First-principles data

tetragonal La₂Zn₄SnGe₃ in No. 115, neutral boron in an interstitial position, 30 atoms per supercell by r2SCAN → DOS within ~0.4 eV of EF 0.285 states/eV per atom
tetragonal NbIr in No. 123, sodium-for-iridium substitution, substituted fraction x = 1/16 by HSE06 → DOS within ~0.4 eV of EF 0.561 states/eV per atom
PtSeTe in P3m1, Fe substituting for Pt (site 2 of 4), 6.25% Fe by OFR2 → DOS within ~0.4 eV of EF 0.353 states/eV per atom, spin polarization around the Fermi energy -6.42 %, total spin magnetic moment of the cell 0.728 μ_B, largest atomic spin magnetic moment 0.956 μ_B
tetragonal Pd₂CuSn in No. 123 by r2SCAN → DOS within ~0.4 eV of EF 0.387 states/eV per atom